Computed values

At the HSE06 at r2SCAN's lattice level, N on C's site next to a vacancy of C in C [Fd-3m] (charge +1, C3v symmetry) shows a ⟨d(N–C)⟩ over 3 C neighbors of the defect N of 1.477 Å.